Computed values

According to DFT-r2SCAN, a neutral vacant Sc site (VSc) in YScPd$_2$ (space group #225) (32 atoms per supercell) has a mean outward displacement of first-shell atoms from the defect site of 0.223 Å and a maximum host-atom displacement of 0.223 Å.
At the DFT-r2SCAN level, a neutral vacant Si site (VSi) in HfNi$_9$Si$_2$ (space group #123) (48 atoms per supercell) shows a mean outward displacement of first-shell atoms from the defect site of -0.003 Å and a maximum host-atom displacement of 0.084 Å.
According to DFT-r2SCAN, a neutral La-on-Y antisite in La2YLuO6 (space group P21/c) (40-atom cell) has a mean outward displacement of first-shell atoms from the defect site of 0.101 Å and a maximum host-atom displacement of 0.134 Å.
At the DFT-r2SCAN level, neutral Sr on the Ba site (SrBa) in BaSrCoWO$_6$ (space group #216) (40 atoms per supercell) (remark: not the ground state) shows a mean outward displacement of first-shell atoms from the defect site of -0.034 Å and a maximum host-atom displacement of 0.170 Å.
At the DFT-r2SCAN level, a neutral vacant B site (VB) in Ca$_2$IrB (space group #160) (28 atoms per supercell) shows a mean outward displacement of first-shell atoms from the defect site of 0.016 Å and a maximum host-atom displacement of 0.135 Å.
According to DFT-r2SCAN, neutral Ca on the Au site (CaAu) in SrCa$_3$Au$_4$ (space group #123) (32 atoms per supercell) has a mean outward displacement of first-shell atoms from the defect site of -0.013 Å and a maximum host-atom displacement of 0.321 Å.
At the DFT-HSE06 level, a neutral vacant O site (VO) (site 2 of 6) in ZrTiGe$_4$O$_{12}$ (space group #5) (36 atoms per supercell) shows a mean outward displacement of first-shell atoms from the defect site of -0.054 Å and a maximum host-atom displacement of 0.357 Å.
At the DFT-r2SCAN level, a neutral C vacancy (site 1 of 5) in ZrTi3CrC5 (space group R3m) (40-atom cell) shows a mean outward displacement of first-shell atoms from the defect site of 0.083 Å.
At the DFT-r2SCAN level, a neutral Ru-on-Al antisite (site 1 of 2) in Ba2RuAlO6 (space group R-3m) (40-atom cell) (remark: not the ground state) shows a mean outward displacement of first-shell atoms from the defect site of 0.027 Å and a maximum host-atom displacement of 0.065 Å.
According to DFT-HSE06, a neutral vacant O site (VO) (site 3 of 3) in BaGeAs$_2$O$_8$ (space group #12) (36 atoms per supercell) has a mean outward displacement of first-shell atoms from the defect site of 0.002 Å and a maximum host-atom displacement of 0.312 Å.
According to DFT-PBEsol, a neutral vacant Bi site (VBi) in LaBiO$_3$ (space group #14) (40 atoms per supercell) has a mean outward displacement of first-shell atoms from the defect site of 0.400 Å and a maximum host-atom displacement of 1.753 Å.
According to DFT-r2SCAN, a neutral Pb vacancy (site 3 of 4) in Pb7SSe4Te2 (space group C2/m) (42-atom cell) has a mean outward displacement of first-shell atoms from the defect site of 0.034 Å and a maximum host-atom displacement of 0.165 Å.
At the DFT-PBEsol level, a neutral vacant As site (VAs) in NpAsSe (space group #129) (24 atoms per supercell) shows a mean outward displacement of first-shell atoms from the defect site of 0.002 Å and a maximum host-atom displacement of 0.057 Å.
According to DFT-r2SCAN, a neutral vacant Co site (VCo) (16-fold site) in HfCo$_5$ (space group #216) (24 atoms per supercell) has a mean outward displacement of first-shell atoms from the defect site of 0.013 Å and a maximum host-atom displacement of 0.032 Å.
According to DFT-r2SCAN, a neutral Sb vacancy (site 3 of 3) in In6P2AsSb3 (space group Pm) (24-atom cell) has a mean outward displacement of first-shell atoms from the defect site of -0.171 Å and a maximum host-atom displacement of 0.672 Å.
At the DFT-r2SCAN level, a neutral vacant Ti site (VTi) in Fr$_4$TiSe$_4$ (space group #121) (36 atoms per supercell) shows a mean outward displacement of first-shell atoms from the defect site of -0.143 Å and a maximum host-atom displacement of 0.251 Å.